First-principles data

r2SCAN meta-GGA predicts that tetragonal BaGeF₄ (P4/mmm) has an electron effective mass of 0.57 m_e.

r2SCAN meta-GGA gives cubic Cs₃SO₄F (P-43m) an electron effective mass of 0.47 m_e.